According to mBEEF, a neutral Al antisite on the Cr site (Al<sub>Cr</sub>) (next to 10 Al and 4 Cr) in CrAl (Pnma, #62) (32-atom cell, Al-rich growth conditions) (remark: doubtful: it includes the strain energy of another functional's geometry) has a defect formation enthalpy ΔH<sub>f</sub> of 0.55 eV. At the GGA-PBEsol level, a neutral Mo vacancy (14-fold site) in Ti2TaMo6 (C2/m) (27-atom cell, from the pure elements) shows a defect formation enthalpy ΔH<sub>f</sub> of 3.66 eV. According to r²SCAN, a neutral Ga antisite on the Sb site (Ga<sub>Sb</sub>) (site 1 of 2) in Ga<sub>7</sub>As<sub>5</sub>Sb<sub>2</sub> (P1, #1) (28 atoms per supercell, pure elements as reference) (remark: doubtful) has a defect formation enthalpy ΔH<sub>f</sub> of 1.37 eV. According to r2SCAN+rVV10, a neutral missing N atom (V<sub>N</sub>) (site 1 of 2) in In<sub>3</sub>NP<sub>2</sub> (Cm, #8) (36 atoms per supercell, pure elements as reference) has a defect formation enthalpy ΔH<sub>f</sub> of 1.26 eV. At the r²SCAN level, a neutral missing Sb atom (V<sub>Sb</sub>) in K<sub>4</sub>Ag<sub>2</sub>SbBi (Amm2, #38) (32 atoms per supercell, pure elements as reference) (remark: doubtful) shows a defect formation enthalpy ΔH<sub>f</sub> of 3.10 eV. At the MACE-MPA-0 (machine-learned potential) level, a neutral missing Mn atom (V<sub>Mn</sub>) (site 1 of 3) in Mn<sub>5</sub>Co<sub>6</sub>Ge (Immm, #71) (24 atoms per supercell, pure elements as reference) shows a defect formation enthalpy ΔH<sub>f</sub> of 2.23 eV. According to SevenNet-l3i5 (machine-learned potential), a neutral missing Ga atom (V<sub>Ga</sub>) (site 3 of 4) in In<sub>4</sub>Ga<sub>4</sub>P<sub>3</sub>As<sub>5</sub> (Pm, #6) (32 atoms per supercell, pure elements as reference) has a defect formation enthalpy ΔH<sub>f</sub> of 2.49 eV. According to HSE, a neutral missing Hf atom (V<sub>Hf</sub>) in Hf<sub>2</sub>Zr<sub>2</sub>C<sub>3</sub>O (R-3m, #166) (32 atoms per supercell, pure elements as reference) (remark: doubtful: it includes the strain energy of another functional's geometry) has a defect formation enthalpy ΔH<sub>f</sub> of 7.34 eV. According to PET-OMat-S (machine-learned potential), a neutral missing Te atom (V<sub>Te</sub>) (next to 2 Mn and 4 Sn) in MnSn<sub>4</sub>Te<sub>5</sub> (I4, #79) (30 atoms per supercell, pure elements as reference) (remark: not the ground state) has a defect formation enthalpy ΔH<sub>f</sub> of 1.92 eV. At the r²SCAN level, a neutral Se antisite on the Ag site (Se<sub>Ag</sub>) in RaAg<sub>2</sub>SnSe<sub>4</sub> (I222, #23) (32 atoms per supercell, pure elements as reference) shows a defect formation enthalpy ΔH<sub>f</sub> of 1.08 eV. According to DFT-LDA, a neutral missing Y atom (V<sub>Y</sub>) in La<sub>2</sub>YSc (Cm, #8) (36 atoms per supercell, pure elements as reference) (remark: doubtful: it includes the strain energy of another functional's geometry) has a defect formation enthalpy ΔH<sub>f</sub> of 1.63 eV. According to SevenNet-0 (machine-learned potential), a neutral Na vacancy in NaSrAs (F-43m) (24-atom cell, from the pure elements) has a defect formation enthalpy ΔH<sub>f</sub> of 1.01 eV. At the HSE level, a neutral missing La atom (V<sub>La</sub>) (next to 4 Ge, 4 La, 8 Ni and 6 P) in La<sub>2</sub>Ni<sub>4</sub>GeP<sub>3</sub> (P4mm, #99) (30 atoms per supercell, pure elements as reference) (remark: doubtful: it includes the strain energy of another functional's geometry) shows a defect formation enthalpy ΔH<sub>f</sub> of 4.97 eV. According to WC, a neutral missing Ru atom (V<sub>Ru</sub>) (next to 1 Ag, 9 Al and 4 Ru) in Ru<sub>2</sub>NiAgAl<sub>6</sub> (Amm2, #38) (30 atoms per supercell, pure elements as reference) (remark: doubtful: it includes the strain energy of another functional's geometry) has a defect formation enthalpy ΔH<sub>f</sub> of 1.92 eV. At the r²SCAN level, a neutral missing Al atom (V<sub>Al</sub>) (site 2 of 6) in Ru<sub>3</sub>CuAl<sub>6</sub> (Amm2, #38) (30 atoms per supercell, pure elements as reference) shows a defect formation enthalpy ΔH<sub>f</sub> of 1.66 eV. At the r²SCAN level, a neutral missing Cd atom (V<sub>Cd</sub>) in CdHg<sub>2</sub>Te<sub>3</sub> (Pmm2, #25) (24 atoms per supercell, pure elements as reference) shows a defect formation enthalpy ΔH<sub>f</sub> of 2.44 eV.